Computed values

crystal	system	functional	remark	result
clean Si(001)-2×1	band of the Ge-Si stretch of SiH bonded to two Cl and Ge (one mode per cell) at the reacting site after the step SiH2Cl2(g) → SiHCl2* + H* (at neighbouring atoms of two dimers in one row (bare Ge and bare Ge)), 2.4 nm² cell	DFT (PBEsol)	the product may have lower forms	harmonic wavenumber 341 cm-1
amorphous SiO2 with 4.1 OH per nm²	band of the twist of CH2 bonded to C and N (mixed with the rock of CH3 bonded to C; the lower in wavenumber of 2 such; one mode per cell) at the reacting site before the step (O)2Hf(NEtMe)2* + H2O → (O)2Hf(NEtMe)(OH)* + HNEtMe (earlier: Hf(NEtMe)4 binds at O-H and loses NEtMe as HNEtMe, then the grafted group loses NEtMe as HNEtMe to another O-H), 1.5 nm² cell	r²SCAN+rVV10	such values missed their lab check in r2SCAN+rVV10; one small patch, and a learned potential made the glass	harmonic wavenumber 1286 cm-1
hexagonal lanthana	complex of aluminum replacing lanthanum and a hydrogen interstitial defect, charge -1, Cs symmetry, local vibrational mode: the highest of 7	DFT (r2SCAN)	-	harmonic wavenumber 1058 cm-1; harmonic wavenumber (70-site cell, one k-point) 1065 cm-1; harmonic wavenumber (D in place of the defect's H) 763 cm-1
β-Si₃N₄(0001) covered with NH₂ (6.0 nm⁻²) and NH (6.0 nm⁻²)	band of the rock of CH3 bonded to N (the highest in wavenumber of 3 such; 2 modes per cell) at the reacting site after the step N-H* + HfCp(NMe2)3 → N-Hf(C5H5)(NMe2)2* + HNMe2, A_cell = 1.5 nm²	rev-vdW-DF2	such values missed their lab check in r2SCAN+rVV10; the product may have lower forms	harmonic wavenumber (intensity-weighted mean) 1226 cm-1
clean Ru(0001)	band of the W-F stretch of F bonded to W (one mode per cell) at the reacting site after the step WF6 → WF5* + F*, A_cell = 1.0 nm²	rev-vdW-DF2	such values missed their lab check in r2SCAN+rVV10; the product may have lower forms	harmonic wavenumber 655 cm-1
GaN (gallium(III) nitride)	complex of aluminum replacing gallium and a beryllium interstitial defect, charge +2, Cs symmetry, local vibrational mode: the 2nd highest of 10 found about its light atoms	RPBE at r²SCAN's lattice	further local modes may be missing	harmonic wavenumber 819 cm-1
(1̄11)-oriented monoclinic HfO₂ with a bare surface	gain peak (mostly the antisymmetric deformation of CH3 bonded to N; the higher in wavenumber of 2 such) in the infrared difference spectrum (after less before, reacting groups only, field normal to the surface, 20 cm-1 line width) of the step SiMe2(NMe2)2 → SiMe2(NMe2)* + NMe2*, A_cell = 1.3 nm²	r²SCAN+rVV10	such values missed their lab check in r2SCAN+rVV10; the product may have lower forms	harmonic wavenumber 1499 cm-1